| formula | space group | system | method | result |
|---|---|---|---|---|
| HfZr$_{2}$TiO$_{8}$ | P$\bar{4}$2m, #111 | ε$_{biax}$ = +1% in the (100) plane | DFT-r2SCAN | static dielectric constant 30.1 |
| Co2CuAl | I4/mmm | - | OFR2 | calculated band gap 0.00 eV |
| Y$_{2}$CoPtC | P4/mmm, #123 | - | GAM | density of states within about 0.4 eV of the Fermi level 0.545 states/eV per atom |
| CaHfGeO$_{5}$ | C2/c, #15 | ε$_{biax}$ = +2% in the (001) plane | DFT-HSE06 | calculated smallest direct gap 5.503 eV |